Computed values

formula & space group & method & remark & result & observed \\
\hline
CdSnTeO6 & #149 & SevenNet-l3i5 (machine-learned potential) & - & second-order elastic constant C44 27.87 GPa; Poisson's ratio (Hill) 0.325; longitudinal acoustic velocity (polycrystalline average) 5.042 km/s; polycrystalline transverse sound velocity 2.566 km/s; Debye temperature from elastic constants 358.7 K & - \\
K2BeGeTe4 & #82 & PBEsol & - & second-order elastic constant C44 10.39 GPa & - \\
K2CrH5 & P4/mmm & PBEsol & not the ground state & second-order elastic constant C44 14.81 GPa; maximum zone-centre phonon frequency ω_max of the modelled cell 1544 1/cm; maximum local spin moment 2.248 μ_B; Poisson's ratio (Hill) 0.220; longitudinal acoustic velocity (polycrystalline average) 4.842 km/s; polycrystalline transverse sound velocity 2.902 km/s & - \\
Ge4SnSSe4 & R3m & PET-MAD-S 1.6 (machine-learned potential) & doubtful: it relaxed to a cell whose proportions differ from the given one's by over 8% & second-order elastic constant C44 31.49 GPa; Poisson's ratio (Hill) 0.227; longitudinal acoustic velocity (polycrystalline average) 3.243 km/s; polycrystalline transverse sound velocity 1.927 km/s; Debye temperature from elastic constants 219.6 K & - \\
YNiBi & P63/mmc & PBEsol & - & second-order elastic constant C44 43.13 GPa; Poisson's ratio (Hill) 0.349; longitudinal acoustic velocity (polycrystalline average) 3.705 km/s; polycrystalline transverse sound velocity 1.786 km/s; Debye temperature from elastic constants 214.9 K & - \\
CuSbAs2 & #122 & MACE-MPA-0 (machine-learned potential) & - & second-order elastic constant C44 22.16 GPa; Poisson's ratio (Hill) 0.375; longitudinal acoustic velocity (polycrystalline average) 3.901 km/s; polycrystalline transverse sound velocity 1.746 km/s; Debye temperature from elastic constants 201.1 K & - \\
KBrF2 & #166 & PBEsol & - & second-order elastic constant C44 -1.32 GPa & - \\
Cs2RbNi3H9 & R-3m & MACE-MPA-0 (machine-learned potential) & - & second-order elastic constant C44 17.05 GPa; Poisson's ratio (Hill) 0.259; longitudinal acoustic velocity (polycrystalline average) 3.573 km/s; polycrystalline transverse sound velocity 2.039 km/s; Debye temperature from elastic constants 282.7 K & - \\
ordered Rb0.5K0.5Cl & #225 & PBEsol & - & second-order elastic constant C44 6.81 GPa; Poisson's ratio (Hill) 0.281; longitudinal acoustic velocity (polycrystalline average) 3.474 km/s; polycrystalline transverse sound velocity 1.917 km/s; Debye temperature from elastic constants 209.8 K & Rb0.5K0.5Cl (alloy, rock salt, Fm-3m): Poisson's ratio = 0.288 (300 K, Hill average from single-crystal constants, resonance), longitudinal speed of sound = 3.393 km/s (300 K, Hill average from single-crystal constants, resonance), transverse speed of sound = 1.851 km/s (300 K, Hill average from single-crystal constants, resonance), Debye temperature = 191 K (300 K, from elastic constants, Hill average from single-crystal constants, resonance) \\
AlIrZn2 & #119 & PET-OMat-S (machine-learned potential) & - & second-order elastic constant C44 80.81 GPa; Poisson's ratio (Hill) 0.325; longitudinal acoustic velocity (polycrystalline average) 4.707 km/s; polycrystalline transverse sound velocity 2.398 km/s; Debye temperature from elastic constants 330.6 K & - \\
LuSc3In2N6 & P3m1 & PET-OMat-S (machine-learned potential) & - & second-order elastic constant C44 103.0 GPa; Poisson's ratio (Hill) 0.234; longitudinal acoustic velocity (polycrystalline average) 6.939 km/s; polycrystalline transverse sound velocity 4.089 km/s; Debye temperature from elastic constants 583.8 K & - \\
ordered Cd0.75Hg0.25S0.25Te0.75 & #156 & PET-MAD-S 1.6 (machine-learned potential) & - & second-order elastic constant C44 6.92 GPa; Poisson's ratio (Hill) 0.396; longitudinal acoustic velocity (polycrystalline average) 2.980 km/s; polycrystalline transverse sound velocity 1.238 km/s; Debye temperature from elastic constants 130.4 K & - \\
Li2BaTe2 & #164 & PET-OMat-S+D3(BJ) (machine-learned potential) & - & second-order elastic constant C44 20.67 GPa; Poisson's ratio (Hill) 0.253; longitudinal acoustic velocity (polycrystalline average) 3.425 km/s; polycrystalline transverse sound velocity 1.971 km/s; Debye temperature from elastic constants 209.8 K & - \\
IrNi & #221 & HSE06 & doubtful: a missing or small moment may come from starting with too little spin, or none & second-order elastic constant C44 243.2 GPa & - \\
Al4PAs2Sb & I-4 & SevenNet-0+D3(BJ) (machine-learned potential) & - & second-order elastic constant C44 37.91 GPa; maximum zone-centre phonon frequency ω_max of the modelled cell 382.3 1/cm; Poisson's ratio (Hill) 0.329; empirically predicted hardness HV 4.424 GPa; longitudinal acoustic velocity (polycrystalline average) 5.611 km/s; polycrystalline transverse sound velocity 2.832 km/s & - \\
La2RhZnC & P4/mmm & PET-MAD-S 1.6 (machine-learned potential) & - & second-order elastic constant C44 21.50 GPa; Poisson's ratio (Hill) 0.338; longitudinal acoustic velocity (polycrystalline average) 4.425 km/s; polycrystalline transverse sound velocity 2.191 km/s; Debye temperature from elastic constants 260.6 K & - \\
TiPdRhGa & #119 & PET-OMAD-S (machine-learned potential) & - & second-order elastic constant C44 79.79 GPa; Poisson's ratio (Hill) 0.337 & - \\
TiAuSi2 & #123 & SevenNet-0 (machine-learned potential) & doubtful: it relaxed to a cell whose proportions differ from the given one's by over 8% & second-order elastic constant C44 32.77 GPa; Poisson's ratio (Hill) 0.399; longitudinal acoustic velocity (polycrystalline average) 4.441 km/s; polycrystalline transverse sound velocity 1.823 km/s; Debye temperature from elastic constants 245.9 K & - \\
ordered Tl2Sb0.5As0.5Bi & #82 & MACE-MPA-0 (machine-learned potential) & - & second-order elastic constant C44 6.83 GPa; Poisson's ratio (Hill) 0.406; longitudinal acoustic velocity (polycrystalline average) 2.215 km/s; polycrystalline transverse sound velocity 0.883 km/s; Debye temperature from elastic constants 88.43 K & - \\
Zn2SiO4 & I-42m & rigid-ion Morse (force field) & - & second-order elastic constant C44 52.50 GPa; Poisson's ratio (Hill) 0.382; longitudinal acoustic velocity (polycrystalline average) 5.928 km/s; polycrystalline transverse sound velocity 2.587 km/s; Debye temperature from elastic constants 376.6 K & Zn2SiO4 (willemite, R-3): Debye temperature = 815 K (298 K, calorimetric, effective value from room-temperature heat capacity) \\
ZrAlN2 & #141 & PET-OMat-S (machine-learned potential) & - & second-order elastic constant C44 122.7 GPa; Poisson's ratio (Hill) 0.251; longitudinal acoustic velocity (polycrystalline average) 8.649 km/s; polycrystalline transverse sound velocity 4.988 km/s; Debye temperature from elastic constants 750.4 K & - \\
PtPb3SeTe3 & #160 & SevenNet-l3i5 (machine-learned potential) & doubtful: it relaxed to a cell whose proportions differ from the given one's by over 8% & second-order elastic constant C44 29.82 GPa; Poisson's ratio (Hill) 0.326; longitudinal acoustic velocity (polycrystalline average) 2.856 km/s; polycrystalline transverse sound velocity 1.453 km/s; Debye temperature from elastic constants 156.6 K & - \\
LaLuS2 & #123 & MACE-MPA-0 (machine-learned potential) & - & second-order elastic constant C44 26.12 GPa; Poisson's ratio (Hill) 0.296 & - \\
HgSnSe2 & P4/mmm & SevenNet-l3i5 (machine-learned potential) & - & second-order elastic constant C44 15.44 GPa; Poisson's ratio (Hill) 0.318; longitudinal acoustic velocity (polycrystalline average) 3.202 km/s; polycrystalline transverse sound velocity 1.655 km/s; Debye temperature from elastic constants 185.8 K & - \\
Zn3Se2Te & #119 & PET-OMat-S+D3(BJ) (machine-learned potential) & - & second-order elastic constant C44 33.43 GPa; Poisson's ratio (Hill) 0.314; longitudinal acoustic velocity (polycrystalline average) 4.054 km/s; polycrystalline transverse sound velocity 2.112 km/s; Debye temperature from elastic constants 242.3 K & - \\
KRhSSe & #160 & PET-MAD-S 1.6 (machine-learned potential) & - & second-order elastic constant C44 30.07 GPa; Poisson's ratio (Hill) 0.272; longitudinal acoustic velocity (polycrystalline average) 4.663 km/s; polycrystalline transverse sound velocity 2.610 km/s; Debye temperature from elastic constants 310.9 K & - \\
TlSiP & #160 & MACE-MPA-0 (machine-learned potential) & - & second-order elastic constant C44 14.85 GPa; Poisson's ratio (Hill) 0.353; longitudinal acoustic velocity (polycrystalline average) 3.854 km/s; polycrystalline transverse sound velocity 1.836 km/s; Debye temperature from elastic constants 210.1 K & - \\
Ta8Si3Ge & P422 & MACE-MPA-0 (machine-learned potential) & - & second-order elastic constant C44 108.0 GPa; Poisson's ratio (Hill) 0.318; longitudinal acoustic velocity (polycrystalline average) 5.264 km/s; polycrystalline transverse sound velocity 2.718 km/s; Debye temperature from elastic constants 356.9 K & - \\
Cs2MgI2Br2 & #139 & PET-OMAD-S (machine-learned potential) & - & second-order elastic constant C44 1.54 GPa; maximum zone-centre phonon frequency ω_max of the modelled cell 197.7 1/cm; ΔE_mix vs. I4/mmm Cs2MgBr4 and I4/mmm Cs2MgI4 -19.77 meV per atom; Poisson's ratio (Hill) 0.338 & - \\
MoPt3Al2 & P4/mmm & PET-OMat-S (machine-learned potential) & - & second-order elastic constant C44 82.17 GPa; Poisson's ratio (Hill) 0.328; longitudinal acoustic velocity (polycrystalline average) 4.774 km/s; polycrystalline transverse sound velocity 2.413 km/s; Debye temperature from elastic constants 327.5 K & - \\
MgAgNiAl & #216 & HSE06 & - & second-order elastic constant C44 56.46 GPa; Poisson's ratio (Hill) 0.331; longitudinal acoustic velocity (polycrystalline average) 5.074 km/s; polycrystalline transverse sound velocity 2.548 km/s; Debye temperature from elastic constants 346.2 K & - \\
Na2InGaSe4 & I-42m & PET-MAD-S 1.6 (machine-learned potential) & - & second-order elastic constant C44 3.12 GPa; Poisson's ratio (Hill) 0.396 & - \\